Formula, Symmetry, Case, Functional, Remark, Result
gas-phase ion-pair formation e⁻ + S(OEt)2 → S(OEt)⁻ + OEt⁺ (rearranged) + e⁻, -, -, PBE0-D3(BJ)//ωB97X-D3(BJ), not checked against measurements, 0 K thermochemical threshold energy 7.39 eV
Ni(111) surface with an adatom, -, "reaction Ni(PF3)3* + PF3(g) → Ni(PF3)4* at the added Ni atom (originally bonded to 3 Ni), 1.30 nm² supercell", r2SCAN+rVV10, not checked against measurements; a state may be metastable, reaction energy ΔE for taking up the ligand 0.47 eV
a-HfO₂ with 6.7 OH/nm², -, "reaction O-Hf(C5H5)(NMe2)2* + H2O → O-Hf(C5H5)(NMe2)(OH)* + HNMe2 (co-reactant's ligand exchange; following O-H* + HfCp(NMe2)3 → O-Hf(C5H5)(NMe2)2* + HNMe2; the grafted Hf is bonded to one O and one OH of the surface), 1.19 nm² supercell", r2SCAN+rVV10, one patch of a glass that a learned potential made, product-state bond length of the newly formed Hf–O bond 2.09 angstrom
niobium disilicide, No. 180, "O bound to the Nb vacancy, oxygen with 3 Si in its first coordination shell", r²SCAN, "rough, from a coarse k-mesh", V_rel -0.3 Å^3
interstitial H in a non-crystalline In-Sn-Zn mixed oxide (In:Sn:Zn = 4:1:1 by moles of metal), -, "EF at the CBM, referenced to ½H₂", HSE06, a learned potential made the glass; not checked against measurements, "std. dev. over samples of E_f at the most stable site, charge +1 0.13 eV; sample-to-sample standard deviation of the defect formation energy at the lowest-energy site (q = -1, only hydride configurations counted at q = -1) 0.19 eV"
pristine C54 TiSi₂(001), -, "C atom (bonded to O and Mo; one of 3 alike) of intact adsorbed Mo(CO)6, coverage = 0.64/nm2", r2SCAN on r2SCAN+rVV10 geometries, "the thin slab distorts; the surface is metastable, as it has a lower form; at best metastable, as a reacted form is lower", atoms-in-molecules (AIM) charge on C in the ground state 0.89 e; Bader charge of C with the core hole (hole charge included) 0.26 e; change in adsorbate Bader electron population from the ground state to the core-hole state (overestimates electron transfer) 0.86; peak-to-peak variation of the initial-state carbon 1s shift among like atoms 0.34 eV
Na dopant on the Zn sublattice at the (213̄0)-plane 180° domain wall in wurtzite ZnO, -, "IDB*-type boundary kinked every 2½ cells, advancing by displacement of its kinks, defect in the -1 charge state, 89 Å² of wall per defect", r2SCAN on r2SCAN+rVV10 geometries, not checked against measurements, clean-wall barrier for an equal wall area 0.486 eV
"fluorinated MgO(111), with 13.1 bridging F per nm²", -, "recoil ejection of MgF3 from the surface, MgF₃ kicked as a unit along the outward surface normal, shared ligands included, bound by 3 Mg-O and 6 F-Mg bonds, Mg 0.96 Å below the topmost atom, 0.91 nm² supercell, T = 0 K", r2SCAN molecular dynamics, "not checked against measurements; it probably comes clear as an ion, and the cost of making it neutral is counted", estimated final outward KE of escaped MgF₃ following a recoil of 19.11 eV 1.10 eV